{"compound": "tetragonal AlAsInP", "space_group": "P-4m2, #115", "system": "As_P^×, 32-atom cell, from the pure elements", "method": "MS-B86bl", "formation enthalpy [eV]": 0.12}
{"compound": "monoclinic Te2Zr", "space_group": "C2/m, #12", "system": "(010) facet, 3.9 Å film", "method": "DFT (PBEsol)", "ionisation energy [eV]": 5.05}